Calculated properties

Formula & Symmetry & Functional & Result & observed \\
\hline
NaPt2S3 & R-3m & optB86b-vdW & theoretical density 6.92 g/cm^3; E$_{compound}$ − E$_{competing}$ phases 9 meV per atom & - \\
rhombohedral In$_2$S$_4$Zn & R3m, No. 160 & r2SCAN+rVV10 & theoretical density 4.42 g/cm^3; E$_{compound}$ − E$_{competing}$ phases 78 meV per atom; cohesive energy 3.51 eV/atom & In2S4Zn ((III)a layered polytype, R3m): density 4.42 g/cm³ \\
orthorhombic Ga$_4$KO$_8$Rb$_3$ & P2$_1$2$_1$2$_1$, No. 19 & r2SCAN+rVV10 & theoretical density 4.61 g/cm^3; E$_{compound}$ − E$_{competing}$ phases 5 meV per atom; cohesive energy 4.43 eV/atom & - \\
Nb6SnTe & Pm-3 & r2SCAN+rVV10 & theoretical density 9.13 g/cm^3; E$_{compound}$ − E$_{competing}$ phases -33 meV per atom; cohesive energy 6.13 eV/atom; electronic density of states at the Fermi level N(E$_F$) 0.33 per eV per atom & - \\